Calculated properties

[TASK] Hf2PbC in P63/mmc (remark: not checked against measurements): total Fermi surface area, summed over both spins = 23.4 Å⁻², mean Fermi velocity vF = 8.33 ×10⁵ m/s, density of states at the Fermi level = 0.349 states/(eV atom)
[ωB97M-V//ωB97X-D3(BJ)] ion-pair production in the gas phase (e + NiHI → NiH⁺ + I⁻ + e) (remark: not checked against measurements): thermochemical onset at 0 K = 7.76 eV
[transition-state theory on optB88-vdW//r2SCAN+rVV10] clean TiN (100) facet, reaction Ru(EtCp)2 → C14H17Ru* + H* (by C-H scission, with the H going to the surface's N; Ru(EtCp)2 = bis(ethylcyclopentadienyl)ruthenium), 1.16 nm² surface unit cell, gas-phase pressure of 10 Pa (remark: r2SCAN+rVV10 missed its lab check on sticking probabilities; crowded by its periodic images; its electronic state is in doubt; with estimated vibrations): log k (base 10, k in s⁻¹) for the surface reaction from the adsorbed state at 250 °C = 4.6
[PBEsol] Al ad-cluster of 5 atoms on Ag(111), most favorable adsorption geometry found, cluster unreacted with the surface (remark: the same calculation in r2SCAN+rVV10 missed its lab check): Eb = [n E_adatom/slab − E_cluster/slab − (n − 1) E_slab]/n = 0.60 eV, dissociation energy for loss of one atom as an isolated adatom = 1.00 eV, formation energy per atom with respect to bulk metal = 0.31 eV, cluster binding energy per atom with respect to atoms in vacuum (> 0 if bound) = 3.50 eV, fragmentation energy into adsorbed clusters of 3 and 2 atoms = 1.30 eV
[r2SCAN+rVV10] unsupported w-AlN(0001) film (P6_3mc, 7 cation layers), clean surface (remark: not checked against measurements; unsure, as the film's gap is nearly or fully closed in r2SCAN+rVV10; only metastable; rough): ΔE(S→T) = 1.8 eV
[RPBE + transition-state theory with a kT/h prefactor] O vacancy near the interface of orthorhombic Hf0.5Zr0.5O2(100) on amorphous Al2O3, 0.0 Å into the amorphous Al2O3 from interface 1, total charge 0, reaction: among the atoms of the O vacancy + H2, a step that breaks Al-H and Al-H and forms Zr-H and Hf-H (remark: one path at one site in one model; a more direct path may be much lower; a higher saddle may be missing; more than one step, with one saddle converged; the products have a lower arrangement; not checked against measurements): log10 of the ZPE-corrected reverse rate constant in s⁻¹ at 125 °C = 2.9, log10 of the ZPE-corrected reverse rate constant in s⁻¹ at 400 °C = 7.2
[harmonic transition-state theory on rev-vdW-DF2] elementary step SiH2Cl2* + * → SiHCl2* + H* on Rh(211) (remark: this method missed its lab check on barriers; it probably has a faster way to split; the saddle is mainly another motion than the bond's breaking; further bonds break past the saddle): log10 of the forward rate coefficient in s⁻¹ at 200 °C = 12.3, log10 of the forward rate coefficient in s⁻¹ at 300 °C = 12.3, log10 of the forward rate coefficient in s⁻¹ at 400 °C = 12.4, log10 kb (s⁻¹ per site, unit coverages) at 300 °C = -3.3, log10 γ at 300 °C, γ = reaction probability per gas-surface collision = 0.0
[r2SCAN] SiC in P63mc, 4H polytype, in uniaxial strain normal to (0001), lateral lattice held: relative change in volume ΔV/V0 under 1.2% tensile strain = 1.2 %, relative change in volume ΔV/V0 under 3% tensile strain = 3.0 %, relative change in volume ΔV/V0 under 6% tensile strain = 6.0 %, relative change in volume ΔV/V0 under 9% tensile strain = 9.0 %, relative change in volume ΔV/V0 under 12% tensile strain = 12.0 %, relative change in volume ΔV/V0 under 15% tensile strain = 15.0 %